| formula | method | Stark shift ΔE$_{g}$ [meV] |
|---|---|---|
| Cl\|Si2Ge2\|H at +1% strain with 12.5×10¹² holes per cm² | VASP (PBE, rigid bands) | -121 |
| CN\|Ge3\|CN at +1.5% strain with 20×10¹² electrons per cm² | VASP (PBE, rigid bands) | -17 |